InGaZnO4 in a low-density amorphous state at 5.53 g/cm³, In atom (neighbours O at 2.06, 2.08, 2.10, 2.21 and 2.40 Å; nearest metal Ga at 3.00 Å; 4.39 Å from the defect) at an O vacancy holding one H (charge 0; as H on metal; the missing O was bonded to 2 In and 1 Ga; nearest metals In at 1.9 Å, Ga at 2.0 Å, In at 2.2 Å, Zn at 3.9 Å and Zn at 3.9 Å) by HSE06 on r2SCAN geometries (remark: a learned potential made the glass; this form is never the stable one in HSE06) -> s-like net spin within the atom's PAW radius 0.004 electrons, np↑ − np↓ within the atomic PAW sphere -0.001 electrons, d component of the site-projected spin magnetisation (PAW sphere) 0.001 electrons